First-principles data

At the HSE06 level, the Ir4CoAl5(101) surface (P4/mmm, tetragonal) (film thickness 11.6 Å) shows a computed energy gap of 0.00 eV.